We ran r2SCAN+rVV10 on monoclinic Sn5Se4 (space group P2_1/c, no. 14) and found that its average QTAIM charge of Sn is 0.67 e and its average QTAIM charge of Se is -0.84 e. When orthorhombic Ag2IrLa5 (space group Pbam, no. 55) is calculated with DFT-r2SCAN, the average QTAIM charge of La is 1.11 e, the average QTAIM charge of Ir is -2.32 e and the average QTAIM charge of Ag is -1.61 e. When trigonal PuCaKCl6 (space group P-31c, no. 163) is calculated with r2SCAN+U, the average QTAIM charge of K is 0.89 e, the average QTAIM charge of Ca is 1.60 e, the average QTAIM charge of Pu is 2.07 e and the average QTAIM charge of Cl is -0.76 e. When tetragonal PaCaLi2F8 (space group I-4, no. 82) is calculated with DFT-r2SCAN, the average QTAIM charge of Li is 0.92 e, the average QTAIM charge of Ca is 1.70 e, the average QTAIM charge of Pa is 2.96 e and the average QTAIM charge of F is -0.81 e. When hexagonal In3Cu2RhLa3 (space group P-62m, no. 189) is calculated with DFT-r2SCAN, the average QTAIM charge of La is 1.32 e, the average QTAIM charge of Rh is -1.20 e, the average QTAIM charge of Cu is -0.95 e and the average QTAIM charge of In is -0.28 e. When RbNCl (space group P21/c) is calculated with r2SCAN+rVV10, the average QTAIM charge of Rb is 0.86 e, the average QTAIM charge of N is -0.01 e and the average QTAIM charge of Cl is -0.85 e. When cubic BiAuCaSr (space group F-43m, no. 216) is calculated with r2SCAN+rVV10, the average QTAIM charge of Sr is 1.37 e, the average QTAIM charge of Ca is 1.41 e, the average QTAIM charge of Au is -1.22 e and the average QTAIM charge of Bi is -1.55 e. We ran DFT-r2SCAN on VFeP (space group Pnma) and found that its average QTAIM charge of V is 1.19 e, its average QTAIM charge of Fe is -0.03 e and its average QTAIM charge of P is -1.16 e. We ran DFT-r2SCAN on Cs2Al(NO3)5 (space group P3121) and found that its average QTAIM charge of Cs is 0.95 e, its average QTAIM charge of Al is 2.60 e, its average QTAIM charge of N is 0.91 e and its average QTAIM charge of O is -0.60 e. When monoclinic In5TlS7 (space group P2_1/m, no. 11) is calculated with DFT-r2SCAN, the average QTAIM charge of Tl is 0.66 e, the average QTAIM charge of In is 1.26 e and the average QTAIM charge of S is -0.99 e. We ran DFT-r2SCAN on orthorhombic Sc7S (space group Cmcm, no. 63) and found that its average QTAIM charge of S is -1.81 e. We ran DFT-r2SCAN on trigonal Bi2YBa3O9 (space group P-3m1, no. 164) and found that its average QTAIM charge of Ba is 1.60 e, its average QTAIM charge of Y is 2.21 e, its average QTAIM charge of Bi is 2.40 e and its average QTAIM charge of O is -1.31 e. We ran DFT-r2SCAN on tetragonal Sn2Zr2Hf (space group P4/mbm, no. 127) and found that its average QTAIM charge of Hf is 0.83 e, its average QTAIM charge of Zr is 1.15 e and its average QTAIM charge of Sn is -1.56 e. We ran r2SCAN+rVV10 on orthorhombic CdCa2Sb2 (space group Pnma, no. 62) and found that its average QTAIM charge of Ca is 1.41 e, its average QTAIM charge of Cd is 0.09 e and its average QTAIM charge of Sb is -1.46 e. When TlLaZnSe3 (space group Cmcm) is calculated with r2SCAN+rVV10, the average QTAIM charge of Tl is 0.61 e, the average QTAIM charge of La is 1.83 e, the average QTAIM charge of Zn is 0.70 e and the average QTAIM charge of Se is -1.05 e. When hexagonal Ga4Cu6Ca (space group P-6m2, no. 187) is calculated with DFT-r2SCAN, the average QTAIM charge of Ca is 1.39 e, the average QTAIM charge of Cu is -0.21 e and the average QTAIM charge of Ga is -0.04 e. We ran r2SCAN+rVV10 on cubic Ca4Ag3CsBr12 (space group Im-3, no. 204) and found that its average QTAIM charge of Cs is 0.84 e, its average QTAIM charge of Ag is 0.55 e, its average QTAIM charge of Ca is 1.56 e and its average QTAIM charge of Br is -0.73 e. When monoclinic ZrSCl3 (space group P2/c, no. 13) is calculated with r2SCAN+rVV10, the average QTAIM charge of Zr is 2.29 e, the average QTAIM charge of S is -0.42 e and the average QTAIM charge of Cl is -0.62 e. We ran DFT-r2SCAN on orthorhombic Ga2Zn2Ca3 (space group Pbcm, no. 57) and found that its average QTAIM charge of Ca is 1.32 e, its average QTAIM charge of Zn is -0.68 e and its average QTAIM charge of Ga is -1.30 e. When rhombohedral Sc8SbAs3Te4 (space group R-3m, no. 166) is calculated with DFT-r2SCAN, the average QTAIM charge of Sc is 1.60 e, the average QTAIM charge of Sb is -1.70 e, the average QTAIM charge of As is -1.90 e and the average QTAIM charge of Te is -1.35 e. We ran DFT-r2SCAN on hexagonal PdTi2P2 (space group P6_3/mmc, no. 194) and found that its average QTAIM charge of Ti is 1.50 e, its average QTAIM charge of Pd is -0.68 e and its average QTAIM charge of P is -1.16 e. We ran DFT-r2SCAN on monoclinic Al2Ni4Y2Ca (space group C2/m, no. 12) and found that its average QTAIM charge of Ca is 1.36 e, its average QTAIM charge of Y is 1.53 e, its average QTAIM charge of Ni is -1.63 e and its average QTAIM charge of Al is 1.04 e. When tetragonal ZnRuCo2N (space group P4/mmm, no. 123) is calculated with DFT-r2SCAN, the average QTAIM charge of Co is 0.43 e, the average QTAIM charge of Ru is 0.11 e, the average QTAIM charge of Zn is 0.32 e and the average QTAIM charge of N is -1.30 e. When rhombohedral Fe9Ti2La (space group R-3m, no. 166) is calculated with DFT-r2SCAN, the average QTAIM charge of La is 1.23 e, the average QTAIM charge of Ti is 1.25 e and the average QTAIM charge of Fe is -0.42 e.